{"compound": "SiSeS", "space_group": "P21/c", "method": "a learned potential, harmonic, on a structure that the potential relaxed and DFT didn't", "lowest Γ-point optical phonon frequency from a machine-learned potential (negative if imaginary) [cm⁻¹]": 58, "ω_max(Γ) (MLIP, no LO-TO splitting) [cm⁻¹]": 601, "MLIP-predicted frequency of the softest cell-doubling mode (negative for an unstable mode) [cm⁻¹]": 25, "imaginary soft-mode frequency from an ML potential (most negative value, 0 if none) [cm⁻¹]": 0, "maximum phonon frequency (machine-learning potential) [cm⁻¹]": 611, "⟨ωph⟩ (ML potential) [cm⁻¹]": 269}